Experimentally, Rh0.75Ru0.25 (alloy, Fm-3m) has a Debye temperature of 396.9 K (calorimetric, from 1.4 to 4.2 K data, low-temperature specific heat). DFT (LDA) gives RuRh3 in Pmmm an elastic-constant Debye temperature T_D of 546.7 K.
DSH gives NOClF4 in I4cm (at 4.5 GPa) a calculated direct band gap of 6.553 eV.
PBEsol+DMFT gives tetragonal MoInO4 in I41md, tetragonal a calculated band gap E_g of 0.00 eV.
revPBE0 predicts that rhombohedral WMoO6 in R3m, rhombohedral (pressure: 2 GPa) has a calculated band gap E_g of 4.28 eV.
evGW0@r2SCAN predicts that BaCaO2 in P4/mmm has a calculated band gap E_g of 4.25 eV.
DFT-PBEsol predicts that rhombohedral Ga7AlSb8 in R3m, rhombohedral has a Voigt–Reuss–Hill shear modulus of 30.41 GPa, an E_VRH of 76.21 GPa, a single-crystal elastic constant C11 of 96.55 GPa, a single-crystal elastic constant C12 of 31.31 GPa, a single-crystal elastic constant C13 of 26.23 GPa and a single-crystal elastic constant C33 of 102.5 GPa.
optB88-vdW predicts that tetragonal HgSnN2 in I-42d, tetragonal has a V/N of 16.9 Å3/atom.
DFT-PBEsol predicts that tetragonal Au3In in P4/mmm, tetragonal has a mean density of states in a window of roughly ±0.2 eV centred on E_F of 0.367 states/eV per atom, a mean carrier speed at the Fermi energy of 9.946 10⁵ m/s, a direction-averaged Drude plasma frequency of 8.033 eV, a free-carrier plasma energy in the ab plane of 8.214 eV, a free-carrier plasma energy in the c direction of 7.659 eV and an orientationally averaged ρλ figure of merit of 8.829 10⁻¹⁶ Ω m².
BEEF-vdW predicts that tetragonal YPt2Cu in I4/mmm, tetragonal has an E_form of -0.79 eV/atom.
DFT-PBEsol predicts that cubic In3Ga in Pm-3m, cubic has a V/N of 23.6 Å3/atom.
DFT (LDA) gives orthorhombic IrCo2Al3 in Cmmm, orthorhombic a mean density of states in a window of roughly ±0.2 eV centred on E_F of 0.451 states/eV per atom.
DFT (r2SCAN) predicts that cubic Ba2ZrTiSe6 in Fm-3m, cubic has a V/N of 27.4 Å3/atom.
DFT (r2SCAN) gives tetragonal CuGeP2 in I-42d, tetragonal ((001) biaxial strain, ε = -1%) a lowest Γ-point phonon frequency excluding acoustic modes (imaginary reported as negative) of 107.1 cm^-1.
DFT-PBEsol gives tetragonal Ag2TlPO4 in I-42m, tetragonal (at the lattice parameters of Na2TlPO4) a calculated band gap E_g of 1.72 eV.
HISS predicts that tetragonal Li2HfZn2In in I4/mmm, tetragonal has a calculated band gap E_g of 0.00 eV.
DFT-PBEsol predicts that rhombohedral NaGeAs in R3m, rhombohedral has an E_form of -0.27 eV/atom.